1. In-Ga-Zn oxide (amorphous, 3:2:1 metal atomic ratio), In atom (bonded to 5 O at 2.03 to 2.44 Å), defect-free, quenched sample 2: r²SCAN (remark: such values missed their lab check, which had only other elements; a learned potential made the glass) quadrupole coupling C_Q of ¹¹⁵In -270 MHz, field-gradient asymmetry η 0.19
2. InGaZnO$_{4}$ in the amorphous state, In atom (bonded to 5 O; to 6 O without the defect; 2.38 Å from the defect) at an O vacancy holding one H (charge +1; as H on metal; the missing O was bonded to 3 In and 1 Zn; nearest metals Zn at 1.8 Å, In at 2.1 Å, In at 2.4 Å, In at 2.5 Å and Ga at 3.6 Å): HSE06 on r2SCAN geometries (remark: such values missed their lab check, which had only other elements; a learned potential made the glass) quadrupole coupling C_Q of ¹¹⁵In 286 MHz
3. amorphous In2O3, In atom (bonded to 5 O; 2.54 Å from the defect) at an O vacancy (charge +2; the missing O was bonded to 3 In; nearest metals In at 2.1 Å, In at 2.5 Å, In at 3.3 Å, In at 3.4 Å and In at 3.5 Å): HSE06 on r2SCAN geometries (remark: such values missed their lab check, which had only other elements; a learned potential made the glass; includes a lasting rearrangement of the glass) quadrupole coupling C_Q of ¹¹⁵In 371 MHz
4. In-Ga-Zn oxide (amorphous, 10:1:1 metal atomic ratio), In atom (bonded to 6 O; 2.89 Å from the defect) at interstitial H (charge +1; as a hydroxyl; nearest metals In at 2.5 Å, In at 2.6 Å, In at 2.6 Å, In at 2.9 Å and In at 3.1 Å): r²SCAN (remark: such values missed their lab check, which had only other elements; a learned potential made the glass) quadrupole coupling C_Q of ¹¹⁵In 314 MHz, field-gradient asymmetry η 0.23